Computed values

triclinic Ti₂Po₃O₁₀ (space group P1̄) | HSE | total magnetic moment per atom: 0.00 μB per atom
trigonal Pb₂Bi intermetallic (space group P3̄m1) | optB86b-vdW | total magnetic moment per atom: 0.00 μB per atom